DFT-r2SCAN run on CoAlCr4S8 (space group F-43m, cubic) finished: Co 3d PDOS per atom integrated over occupied states = 7.6, Co 3d-band center vs. VBM (occupied states) = -1.90 eV, Al 3p PDOS per atom integrated over occupied states = 1.6, Cr 3d PDOS per atom integrated over occupied states = 4.7, Cr 3d-band center vs. VBM (occupied states) = -2.97 eV, S 3p PDOS per atom integrated over occupied states = 4.7
DFT-r2SCAN run on ordered LaGa1.5Al2.5 (space group Ibam, orthorhombic) finished: La 5d PDOS per atom integrated over occupied states = 2.2, barycentre of the filled part of the La 5d band referenced to the Fermi energy = -2.60 eV, La 4f PDOS per atom integrated over occupied states = 0.2, barycentre of the filled part of the La 4f band referenced to the Fermi energy = -1.42 eV, Ga 4s PDOS per atom integrated over occupied states = 1.0, barycentre of the filled part of the Ga 4s band referenced to the Fermi energy = -7.11 eV
DFT-r2SCAN run on Rh4Pt5Zn (space group P4/mmm, tetragonal) finished: Rh 4d PDOS per atom integrated over occupied states = 8.2, barycentre of the filled part of the Rh 4d band referenced to the Fermi energy = -2.82 eV, Pt 5d PDOS per atom integrated over occupied states = 8.9, barycentre of the filled part of the Pt 5d band referenced to the Fermi energy = -3.71 eV, Zn 3d PDOS per atom integrated over occupied states = 10, barycentre of the filled part of the Zn 3d band referenced to the Fermi energy = -7.38 eV
DFT-r2SCAN run on SrAg2Zn2 (space group I4/mmm, tetragonal) finished: Ag 4d PDOS per atom integrated over occupied states = 9.9, barycentre of the filled part of the Ag 4d band referenced to the Fermi energy = -5.05 eV, Zn 3d PDOS per atom integrated over occupied states = 10, barycentre of the filled part of the Zn 3d band referenced to the Fermi energy = -7.47 eV
DFT-r2SCAN run on BaIn6 (space group P4/nbm) finished: Ba 5p PDOS per atom integrated over occupied states = 5.9, barycentre of the filled part of the Ba 5p band referenced to the Fermi energy = -14.00 eV, In 5s PDOS per atom integrated over occupied states = 1.2, barycentre of the filled part of the In 5s band referenced to the Fermi energy = -5.33 eV, In 5p PDOS per atom integrated over occupied states = 2.1, barycentre of the filled part of the In 5p band referenced to the Fermi energy = -2.76 eV
r2SCAN+rVV10 run on C13H10N2O2 (space group P-1, triclinic) finished: C 2p PDOS per atom integrated over occupied states = 2.8, C 2p-band center vs. VBM (occupied states) = -4.47 eV, H 1s PDOS per atom integrated over occupied states = 0.7, H 1s-band center vs. VBM (occupied states) = -5.46 eV, O 2p PDOS per atom integrated over occupied states = 4.7, O 2p-band center vs. VBM (occupied states) = -3.16 eV
DFT-r2SCAN run on Cu6GaO8Cl (space group Fm-3m, cubic) finished: Cu 3d PDOS per atom integrated over occupied states = 9.2, Cu 3d-band center vs. VBM (occupied states) = -2.99 eV, Ga 4s PDOS per atom integrated over occupied states = 0.6, Ga 4s-band center vs. VBM (occupied states) = -6.32 eV, Ga 4p PDOS per atom integrated over occupied states = 0.7, Ga 4p-band center vs. VBM (occupied states) = -4.81 eV
r2SCAN+U run on BaYCuCoO5 (space group P4mm, tetragonal) finished: Co 3d PDOS per atom integrated over occupied states = 6.9, Co 3d-band center vs. VBM (occupied states) = -4.59 eV, O 2p PDOS per atom integrated over occupied states = 5.1, O 2p-band center vs. VBM (occupied states) = -2.69 eV
DFT-r2SCAN run on Sc8NiZn2 (space group C2/m, monoclinic) finished: Sc 3d PDOS per atom integrated over occupied states = 2.0, barycentre of the filled part of the Sc 3d band referenced to the Fermi energy = -1.37 eV, Ni 3d PDOS per atom integrated over occupied states = 8.8, barycentre of the filled part of the Ni 3d band referenced to the Fermi energy = -2.46 eV, Zn 3d PDOS per atom integrated over occupied states = 9.9, barycentre of the filled part of the Zn 3d band referenced to the Fermi energy = -7.39 eV
DFT-r2SCAN run on Sr2ZnGeN (space group P2_1/m, monoclinic) finished: Zn 3d PDOS per atom integrated over occupied states = 9.9, barycentre of the filled part of the Zn 3d band referenced to the Fermi energy = -6.84 eV, Ge 4s PDOS per atom integrated over occupied states = 1.7, barycentre of the filled part of the Ge 4s band referenced to the Fermi energy = -7.67 eV, Ge 4p PDOS per atom integrated over occupied states = 3.9, barycentre of the filled part of the Ge 4p band referenced to the Fermi energy = -1.19 eV
DFT-r2SCAN run on LaRh5Sn2 (space group Immm, orthorhombic) finished: La 5d PDOS per atom integrated over occupied states = 2.0, barycentre of the filled part of the La 5d band referenced to the Fermi energy = -2.38 eV, La 4f PDOS per atom integrated over occupied states = 0.2, barycentre of the filled part of the La 4f band referenced to the Fermi energy = -1.64 eV, Rh 4d PDOS per atom integrated over occupied states = 8.4, barycentre of the filled part of the Rh 4d band referenced to the Fermi energy = -2.28 eV
DFT-r2SCAN run on RbYF4 (space group Cmcm) finished: Rb 4p PDOS per atom integrated over occupied states = 6.0, Rb 4p-band center vs. VBM (occupied states) = -6.55 eV, Y 4d PDOS per atom integrated over occupied states = 1.0, Y 4d-band center vs. VBM (occupied states) = -1.92 eV, F 2p PDOS per atom integrated over occupied states = 5.6, F 2p-band center vs. VBM (occupied states) = -1.12 eV
DFT-r2SCAN run on FrZn2HP2O8 (space group Cmce, orthorhombic) finished: Zn 3d PDOS per atom integrated over occupied states = 9.9, Zn 3d-band center vs. VBM (occupied states) = -3.92 eV, H 1s PDOS per atom integrated over occupied states = 0.4, H 1s-band center vs. VBM (occupied states) = -7.45 eV, P 3p PDOS per atom integrated over occupied states = 1.1, P 3p-band center vs. VBM (occupied states) = -4.97 eV
DFT-r2SCAN run on Ca2Ir3PdGa4 (space group P-4m2) finished: Ir 5d PDOS per atom integrated over occupied states = 8.3, barycentre of the filled part of the Ir 5d band referenced to the Fermi energy = -2.52 eV, Pd 4d PDOS per atom integrated over occupied states = 9.3, barycentre of the filled part of the Pd 4d band referenced to the Fermi energy = -3.49 eV, Ga 4s PDOS per atom integrated over occupied states = 1.2, barycentre of the filled part of the Ga 4s band referenced to the Fermi energy = -6.97 eV
DFT-r2SCAN run on CrTiVSe4 (space group Cm, monoclinic) finished: Se 4p PDOS per atom integrated over occupied states = 4.6, Se 4p-band center vs. VBM (occupied states) = -3.78 eV
DFT-r2SCAN run on Mg2Pd4InSb (space group R-3m, rhombohedral) finished: Sb 5s PDOS per atom integrated over occupied states = 1.6, barycentre of the filled part of the Sb 5s band referenced to the Fermi energy = -10.32 eV, Sb 5p PDOS per atom integrated over occupied states = 3.8, barycentre of the filled part of the Sb 5p band referenced to the Fermi energy = -4.25 eV